Calculated properties

PBE0-D3(BJ) on r2SCAN+rVV10 geometries gives the reaction Si-N + HBr → Si-Br + H-N of one molecule with one Si-N bond in glassy Hf2Si2O5N2 (minimum from a search over such bonds) (remark: the same calculation in r2SCAN+rVV10 missed its lab check on reaction energies; a learned potential made the glass; the search is unsure in glasses with a metal) an overall reaction energy from the free gas molecule and guest-free glass to the product (negative if downhill) of -0.77 eV.
r2SCAN+rVV10//rev-vdW-DF2 gives the reaction W(C6H6)2* → W(C6H6)* + C6H6* on W(110) (remark: this method puts whole depositions too far uphill; an adsorbate's ring lies on the surface, and has nearly left its metal) a ΔE of reaction with adsorbates at infinite separation of -4.84 eV.
optB88-vdW//rev-vdW-DF2 gives the reaction Al(CH3CH(CH2)CH3)(CH2CHCH2)* → Al(CH2CHCH2)* + CH3CH(CH2)CH3* on Al-terminated Ni2Al3(10-11) (remark: this method puts whole depositions too far uphill) a ΔE of reaction with adsorbates at infinite separation of -0.22 eV.
rev-vdW-DF2 gives HCN* → CH* + N* on Al/Ru-terminated RuAl(110) (remark: not checked against measurements) a ΔE of reaction with adsorbates at infinite separation of -0.37 eV.
HSE06-D3(BJ)//r2SCAN+rVV10 gives the reaction O-H* + SiMe3(NHSiMe3) → O-SiMe3* + SiMe3(NH2) (first ligand exchange) on hydroxylated monoclinic-phase HfO2 (-111), OH site density 2.3 per nm² terminal plus 2.3 per nm² bridging (1.31 nm² surface cell) (remark: not checked against measurements; other bonds change too) a reaction energy with both reactants and products at infinite separation of -1.00 eV, a reaction energy excluding product desorption (separated reactants to adsorbed products) of -2.41 eV and a ΔE_des of the gaseous product of 1.41 eV.
HSE06-D3(BJ)//r2SCAN+rVV10 gives the etch step (*O)Si(OH)3 + H2O(g) + H2O(g) → *OH + H2O(g) + Si(OH)4(g) (H2O breaking the last Si-O back bond, with a second H2O as the proton's relay; once the site has reacted with 2 H2O) on amorphous Si2N2O with 1.7 NH2, 3.4 OH and 3.4 NH per nm² (at the Si that starts bonded to O at 1.62, O at 1.63, O at 1.63 and O at 1.68 Å, whose 1.68 Å bond breaks, 1.18 nm² cell) (remark: not checked against measurements; its edge-sharing tetrahedra may be unusually reactive; one patch of a glass that a learned potential made; one site of one small amorphous model; the surface is metastable, as it has a lower form) an E_rxn (non-interacting products minus non-interacting reactants) of -0.91 eV, a final-state energy relative to the separated reactants (products still adsorbed) of -2.20 eV and an E_des (both gaseous products together) of 1.29 eV.
optB88-vdW//rev-vdW-DF2 gives the reaction Co(CH3N(CH2)CH2CH2N(CH3)CH3)* → Co* + CH3N(CH2)CH2CH2N(CH3)CH3* on Al/Co-terminated CoAl(110) precovered with 4.4 AlCl per nm² (surface cell area 0.91 nm²) (remark: this method puts whole depositions too far uphill) a ΔE of reaction with adsorbates at infinite separation of 0.38 eV.
RPBE//rev-vdW-DF2 gives CH3CHCH3* → CH3CCH3* + H* on Al/Cu-terminated η2-CuAl(001) (axes b < c < a) (remark: not checked against measurements) a ΔE of reaction with adsorbates at infinite separation of 0.75 eV.